DFT (PBEsol) gives In3Ga2P3Bi2 in R3m (on the lattice of In3Ga2P3Sb2) an average nearest-neighbour interatomic distance of 2.523 Å and a ⟨dNN⟩ (Bi site, 4-fold coordination) of 2.791 Å.
HSE06 hybrid DFT gives K2Li3I5 in C2/m (+1.8% shear strain between [001] and [010]) an average nearest-neighbour interatomic distance of 2.944 Å, a shortest Li nearest-neighbour distance of 2.734 Å and a longest Li bond length in the first coordination shell of 3.127 Å.
r2SCAN meta-GGA gives Pt2NiGa in P4/mmm ([001]–[100] shear strain: +6.75%) an average nearest-neighbour interatomic distance of 2.571 Å, a shortest Ni nearest-neighbour distance of 2.571 Å and a longest Ni bond length in the first coordination shell of 2.755 Å.
r2SCAN meta-GGA predicts that VMoAs2 in P-3m1 (cell parameters taken from VMoP2) has an average nearest-neighbour interatomic distance of 2.399 Å and a ⟨dNN⟩ (As site, 6-fold coordination) of 2.422 Å.
r2SCAN meta-GGA predicts that AuIn2 in P4/mmm (cell parameters taken from PdIn2) has an average nearest-neighbour interatomic distance of 2.784 Å and a ⟨dNN⟩ (Au site, 12-fold coordination) of 2.971 Å.
r2SCAN meta-GGA gives InBP2 in R3m (+2.4% axial strain along [1-100] at fixed cross-section) an average nearest-neighbour interatomic distance of 2.134 Å, a shortest P nearest-neighbour distance of 1.942 Å and a longest P bond length in the first coordination shell of 2.283 Å.
r2SCAN meta-GGA gives Cu2PdZn4 in I4/mmm (cell parameters taken from Ir2PdZn4) an average nearest-neighbour interatomic distance of 2.574 Å and a ⟨dNN⟩ (Cu site, 8-fold coordination) of 2.574 Å.
r2SCAN meta-GGA predicts that A15 V3Ir ([001]–[110] shear strain: +2.25%) has an average nearest-neighbour interatomic distance of 2.444 Å, a shortest Ir nearest-neighbour distance of 2.642 Å and a longest Ir bond length in the first coordination shell of 2.675 Å.
r2SCAN meta-GGA predicts that digallium pentatelluride (Ga2Te5) in I4/m (+2.4% axial strain along [001] at fixed cross-section) has an average nearest-neighbour interatomic distance of 2.718 Å, a shortest Te nearest-neighbour distance of 2.664 Å and a longest Te bond length in the first coordination shell of 3.042 Å.
DFT (PBEsol) gives VAl2F4 in I4/mmm (cell parameters taken from VTl2F4) (remark: doubtful) an average nearest-neighbour interatomic distance of 1.834 Å.
r2SCAN meta-GGA gives Zn2VN3 in Cmc21 (cell parameters taken from Zn2TaN3) an average nearest-neighbour interatomic distance of 1.908 Å and a ⟨dNN⟩ (V site, 4-fold coordination) of 1.849 Å.
r2SCAN meta-GGA predicts that CuAu-ordered Ga0.5Al0.5As ((100) biaxial strain, ε∥ = -2.25%, ε⊥ = 0) has an average nearest-neighbour interatomic distance of 2.412 Å, a shortest As nearest-neighbour distance of 2.410 Å and a longest As bond length in the first coordination shell of 2.430 Å.
r2SCAN+D3(BJ) gives HfZrPtS6 in P3m1 ((0001) biaxial strain, ε∥ = +2.25%, ε⊥ = 0) an average nearest-neighbour interatomic distance of 2.515 Å, a shortest Hf nearest-neighbour distance of 2.555 Å and a longest Hf bond length in the first coordination shell of 2.556 Å.
r2SCAN meta-GGA gives CdCuOS in P4/nmm ((100) biaxial strain, ε∥ = +1.5%, ε⊥ = 0) an average nearest-neighbour interatomic distance of 2.309 Å, a shortest Cu nearest-neighbour distance of 1.934 Å and a longest Cu bond length in the first coordination shell of 1.952 Å.
r2SCAN meta-GGA predicts that TiNbAl in P63/mmc ([11-20]–[1-100] shear strain: +1.2%) has an average nearest-neighbour interatomic distance of 2.677 Å, a shortest Al nearest-neighbour distance of 2.654 Å and a longest Al bond length in the first coordination shell of 3.003 Å.
r2SCAN meta-GGA gives MgCdCu4O6 in Pmm2 (remark: doubtful: two programs disagree under PBEsol) an average nearest-neighbour interatomic distance of 1.936 Å.
r2SCAN meta-GGA gives TiZr2 in I4/mmm (cell parameters taken from HfZr2) an average nearest-neighbour interatomic distance of 3.092 Å and a ⟨dNN⟩ (Ti site, 12-fold coordination) of 3.125 Å.
r2SCAN meta-GGA predicts that ZrAu5Sb in P4/mmm (cell parameters taken from ZrPt5Sb) has an average nearest-neighbour interatomic distance of 2.755 Å and a first-shell ⟨d⟩ at the Au site of 2.821 Å.
r2SCAN meta-GGA gives NbAsP in C2/m (+3.6% shear strain between [001] and [010]) an average nearest-neighbour interatomic distance of 2.533 Å, a shortest As nearest-neighbour distance of 2.399 Å and a longest As bond length in the first coordination shell of 2.800 Å.
r2SCAN meta-GGA predicts that SrLaZn2Sb2 in P-3m1 (cell parameters taken from SrLaCu2Sb2) has an average nearest-neighbour interatomic distance of 2.838 Å and a ⟨dNN⟩ (Zn site, 3-fold coordination) of 2.667 Å.
r2SCAN meta-GGA gives alpha-vanadium pentoxide ((001) biaxial strain, ε∥ = +1%, ε⊥ = 0) an average nearest-neighbour interatomic distance of 1.692 Å, a shortest O nearest-neighbour distance of 1.573 Å and a longest O bond length in the first coordination shell of 2.038 Å.
HSE06 hybrid DFT predicts that Cd3ZnS3Te in Pm (+1% biaxial strain in the (010) plane, other dimensions held) has an average nearest-neighbour interatomic distance of 2.504 Å, a shortest S nearest-neighbour distance of 2.352 Å and a longest S bond length in the first coordination shell of 2.593 Å.
r2SCAN meta-GGA predicts that CdSc2Se4 in P-42m (on the lattice of CdGa2Se4) has an average nearest-neighbour interatomic distance of 2.537 Å and a ⟨dNN⟩ (Sc site, 4-fold coordination) of 2.528 Å.
HSE06 hybrid DFT gives silver aluminum sulfide (AgAlS2) in P3m1 ([0001]–[11-20] shear strain: +3.38%) an average nearest-neighbour interatomic distance of 2.407 Å, a shortest Al nearest-neighbour distance of 2.369 Å and a longest Al bond length in the first coordination shell of 2.464 Å.
r2SCAN+rVV10 gives SnGe3Se3Te in Pm ((001) biaxial strain, ε∥ = -2.4%, ε⊥ = 0) an average nearest-neighbour interatomic distance of 2.616 Å, a shortest Ge nearest-neighbour distance of 2.542 Å and a longest Ge bond length in the first coordination shell of 2.761 Å.
r2SCAN meta-GGA predicts that MgAlIn2 in I-4m2 ((001) biaxial strain, ε∥ = +3%, ε⊥ = 0) has an average nearest-neighbour interatomic distance of 3.181 Å, a shortest Mg nearest-neighbour distance of 3.181 Å and a longest Mg bond length in the first coordination shell of 3.222 Å.
r2SCAN meta-GGA gives CoNi5 in P4/mmm (+1.6% axial strain along [110] at fixed cross-section) an average nearest-neighbour interatomic distance of 2.463 Å, a shortest Ni nearest-neighbour distance of 2.454 Å and a longest Ni bond length in the first coordination shell of 2.494 Å.
r2SCAN meta-GGA predicts that VTaNbC3 in P-3m1 (cell parameters taken from TiTaNbC3) has an average nearest-neighbour interatomic distance of 2.196 Å and a ⟨dNN⟩ (V site, 6-fold coordination) of 2.167 Å.
r2SCAN meta-GGA predicts that CaYNi2 in P4/mmm (cell parameters taken from CaYPt2) has an average nearest-neighbour interatomic distance of 2.942 Å and a ⟨dNN⟩ (Ni site, 14-fold coordination) of 3.223 Å.
r2SCAN meta-GGA predicts that wurtzite ZnS in P63mc (+2.25% uniaxial strain along [1-100], other dimensions held) has an average nearest-neighbour interatomic distance of 2.348 Å, a shortest Zn nearest-neighbour distance of 2.348 Å and a longest Zn bond length in the first coordination shell of 2.359 Å.
r2SCAN meta-GGA predicts that Ag10PtAu in Fmmm ((100) biaxial strain, ε∥ = +3%, ε⊥ = 0) has an average nearest-neighbour interatomic distance of 2.864 Å, a shortest Au nearest-neighbour distance of 2.864 Å and a longest Au bond length in the first coordination shell of 2.983 Å.
r2SCAN meta-GGA predicts that Au7Sn in Fm-3m (cell parameters taken from Pt7Sn) has an average nearest-neighbour interatomic distance of 2.816 Å and a ⟨dNN⟩ (Au site, 12-fold coordination) of 2.816 Å.